Computed values

Compound, Functional, Remark, per-path rate constant for hopping in the lowest-barrier direction at 25 °C [s⁻¹], per-path rate constant for hopping in the lowest-barrier direction at 100 °C [s⁻¹], per-path rate constant for hopping in the lowest-barrier direction at 250 °C [s⁻¹], per-path rate constant for hopping in the lowest-barrier direction at 400 °C [s⁻¹]
Ni adatom on Ru(101̄0), transition-state theory on r2SCAN+rVV10 with PBEsol's prefactor, this method missed its lab check on barriers; the slab's magnetism may be an artefact, 810000, 1.8e+07, 6.4e+08, 4.6e+09
a single Ta adatom on Pt(111) under 1.5% of biaxial tension, transition-state theory on PBEsol, not checked against measurements, 4.4e+06, 6.7e+07, 1.5e+09, 8.3e+09
Rh adatom on Hf(0001), transition-state theory on r2SCAN+rVV10 with PBEsol's prefactor, this method missed its lab check on barriers; the slab's magnetism may be an artefact, 2.3e+07, 2.4e+08, 3.6e+09, 1.6e+10
Zr adatom on Ta(100), transition-state theory on PBEsol with r2SCAN+rVV10's prefactor, the same calculation in r2SCAN+rVV10 missed its lab check on barriers; functionals disagree on its spin, 300000, 7.5e+06, 2.9e+08, 2.2e+09
a single O adatom on Ag(100), transition-state theory on RPBE with r2SCAN+rVV10's prefactor, the same calculation in r2SCAN+rVV10 missed its lab check on barriers, 64, 9600, 2.9e+06, 6.8e+07
"a single Zn adatom on Si(100)-(2×1), with one Cl on each dimer atom", transition-state theory on HSE06//r2SCAN+rVV10 with r2SCAN+rVV10's prefactor, the same calculation in r2SCAN+rVV10 missed its lab check on barriers, 290000, 7.6e+06, 3.1e+08, 2.4e+09
Si adatom on Au(111), transition-state theory on r2SCAN+rVV10, this method missed its lab check on barriers, 1.8e+09, 8.9e+09, 5.5e+10, 1.5e+11